Calculated properties

Formula  Space group  System  Method  Remark  Result
m-HfO2  -  Co interstitial (Co_i), spin magnetic moments of 1 and 0 μB in charge states 0 and -1, respectively  DD-r2SCAN  -  (0/1-) level relative to the valence band maximum 5.83 eV; (0/1-) level's depth below the conduction band minimum 0.75 eV
beta-Si3N4  P63/m  Sn on Si's site, charge -2  DFT (r2SCAN)  such values missed their lab check  mean initial-state N 1s binding energy shift of 2 atoms at 3.6 Å from the defect centre, relative to the pristine crystal -0.74 eV; initial-state Si 2p BE shift vs. pristine bulk (one atom, 3.7 Å from defect center) -1.85 eV; initial-state Si 2p BE shift vs. pristine bulk (one atom, 3.8 Å from defect center) -1.86 eV
initially bare InP(110) surface at HCl coverage of 2.0 nm⁻²  -  removal of one surface atom as InCl(g), 1.47 nm² surface cell  RPBE//r2SCAN+rVV10  not checked against measurements; an upper bound  energy cost of removal at the easiest site found, with any ligands abstracted from the surface 1.62 eV
a-SiO2 surface at a coverage of 4.1 OH/nm²  -  band of the antisymmetric Si-O stretch of O bonded to two Si (one mode per cell) at the reacting site after the step O-H* + SiH2I2 → O-SiH2I* + HI, cell area 1.5 nm²  DFT-PBEsol  not checked against measurements; one small patch, and a learned potential made the glass; the product may have lower forms; rough, from few k-points  IR intensity per cell summed over both in-plane directions 510 km/mol
reaction 3 Al(C2H5)3(g) + RhF6(g) → RhAl(s) + 2 AlF3(g) + 9 C2H4(g) + 9/2 H2(g)  -  -  ωB97M(2) with measured sublimation enthalpies and rev-vdW-DF2's formation energy of the solid  the same calculation in ωB97M-V missed its lab check  enthalpy of reaction at 298 K -12.00 eV
atomic ruthenium on the aluminum-terminated (100) facet of NiAl in the CsCl structure (one adatom per cell)  -  slab cell with in-plane area A = 131 Å^2  DFT (r2SCAN)  not checked against measurements  fraction of reflected electrons with conserved in-plane wavevector 0.80; interband reflection probability of electrons 0.04
interstitial O in amorphous In-Ga-Zn oxide (In:Ga:Zn = 3:1:1)  -  at a site where it rests at charge 0 as a peroxide ion, with O bonded to In at 2.19 Å, In at 2.24 Å, and O bonded to Zn at 2.05 Å, In at 2.21 Å, In at 2.22 Å  HSE06 (relaxed in HSE06)  a learned potential made the glass; not checked against measurements, and a related check on crystals missed; one site in one model  effective correlation energy U -0.59 eV
amorphous phase of In-Ga-Zn-O with 10:1:1 cation stoichiometry  -  O atom (neighbours Zn at 1.99 Å (which has 4 O), In at 2.17 Å (5 O), In at 2.28 Å (6 O), In at 2.38 Å (6 O); 2.6 Å from the defect) at an O vacancy (charge +2; the missing O was bonded to 3 In; nearest metals In at 2.4 Å, In at 2.6 Å, In at 2.9 Å, In at 2.9 Å and Zn at 3.2 Å)  r2SCAN with half a core hole  such values missed their lab check; a learned potential made the glass  shift in the O K-edge absorption threshold with respect to the same atom without the defect -0.26 eV; E_centroid(with defect) − E_centroid(without defect) for the same atom's O K-edge absorption -0.57 eV